Calculated properties

* Mg2AgInSe4 [I-42m], under 2 GPa pressure: GGA-PBEsol calculated band-gap energy 1.19 eV
* Tl2SCl6 [Fm-3m]: optPBE-vdW calculated band-gap energy 1.98 eV
* GaAlN2 [R-3m], +2.25% uniaxial deformation along [0001]: HSE06 calculated band-gap energy 3.12 eV
* CsRbNa2BrCl3 [Cm]: HSE06 calculated band-gap energy 5.35 eV